DFT results

SnGeO2 in P4/nmm, -1.5% biaxial strain in the (001) plane / HSE06@PBE / calculated band gap 1.3 eV
η-AuSn4 in Ccce, +0.75% equibiaxial strain in (010) / DFT-r2SCAN / density of states within about 0.2 eV of the Fermi level 0.411 states/eV per atom / energy relative to the unstrained cell 0.894 meV/atom / mean in-plane stress, positive in tension 0.565 GPa